First-principles data

Within VASP (LDA), Cd displaced from its lattice site in GaN at −2% strain is found to have a knock-on threshold electron energy of 747 keV, a Frenkel pair energy of 10.9 eV, a return barrier of 0.489 eV and a relaxation volume ΔV per pair of 13.3 Å3.
Zn knocked out of GaP at −2.5% strain was studied in PBEsol Born-Oppenheimer dynamics with relativistic knock-on kinematics, where its knock-on threshold electron energy equals 168 keV.